Crystal & Symmetry & System & Theory & Energy relative to the unstrained cell [meV/atom] & Mean in-plane stress, positive in tension [GPa] \\
\hline
GaBP2 & #160 & biaxially strained by +0.5% in the (10-10) plane & MACE-MPA-0 (machine-learned potential) & 0.475 & 0.958 \\